DFT-r2SCAN run on Pd3InSn (space group C2/m), (100) face, 19.4 Å slab finished: near-Fermi-level density of states (DOS, window half-width ≈ 0.2 eV) = 0.317 states/eV per atom